Computed values

According to r2SCAN+D3(BJ), a sheet of Au2BrI (space group P42cm) (4 layers) (remark: doubtful) has an ionization potential of 3.52 eV.
According to PET-MAD-S 1.6 (machine-learned potential), Mg2Y6C (magnesium yttrium carbide) (space group #12) (remark: doubtful) has a shear modulus (Hill average) of 25.39 GPa, a Young's modulus (Hill average) of 65.35 GPa, a Poisson's ratio (Hill average) of 0.287, a longitudinal speed of sound in a polycrystal of 4.605 km/s, a transverse speed of sound in a polycrystal of 2.518 km/s and an elastic Debye temperature of 277.4 K.
At the optPBE-vdW level, the (110) monoclinic ZrO2 surface (space group #14) (7.3 Å slab) shows an electron affinity of 2.49 eV. Measurements on ZrO2 (phase not stated) find an electron affinity of 2.5 eV.
According to r2SCAN+SOC, the (11-20) surface of PtPdAgB (space group R3m) (6.1 Å film) (remark: doubtful: it includes the strain energy of another functional's geometry) has a surface energy of 1.39 J/m².
According to r2SCAN+SOC, Bi substituting for Zr in Zr3O (zirconium oxide) (space group #167) (site fraction 1/24) has a density of states within about 0.4 eV of the Fermi level of 0.597 states/eV per atom.
According to HSE06, a neutral interstitial H atom in BaY2O4 (barium yttrium oxide) (space group #63) (28-atom cell, μi = μi(pure element)) (remark: doubtful: it includes the strain energy of another functional's geometry) has a defect formation energy of 2.65 eV.
At the vdW-DF2 level, a neutral missing La atom (17-fold site) in La4NiGa3 intermetallic (space group #25) (periodic cell with 32 atoms) shows a density of states within about 0.4 eV of the Fermi level of 1.038 states/eV per atom.
At the r²SCAN level, MgAl2SnAs4 (magnesium aluminum tin arsenide) (space group #121) shows a bulk modulus of 65 GPa.